{"compound": "alpha-Si3N4", "system": "Rh_Si, Wyckoff position 6c, coordinated by 4 N at an average distance of 1.74 Å", "method": "HSE06", "remark": "this charge state isn't settled", "Rh–N nearest-neighbour bond length for charge -2 [Å]": 2.00, "off-center displacement of Rh (charge state -2) [Å]": 0.43, "Rh–N nearest-neighbour bond length for charge -4 [Å]": 2.05, "off-center displacement of Rh (charge state -4) [Å]": 0.68, "Rh–N nearest-neighbour bond length for charge -5 [Å]": 2.06, "off-center displacement of Rh (charge state -5) [Å]": 0.80}
{"compound": "wurtzite GaN", "system": "Rh_Ga", "method": "HSE06", "Rh–N nearest-neighbour bond length for charge +2 [Å]": 1.90, "off-center displacement of Rh (charge state +2) [Å]": 0.06, "Rh–N nearest-neighbour bond length for charge +1 [Å]": 1.95, "off-center displacement of Rh (charge state +1) [Å]": 0.09, "Rh–N nearest-neighbour bond length for charge 0 [Å]": 2.02, "off-center displacement of Rh (charge state 0) [Å]": 0.03}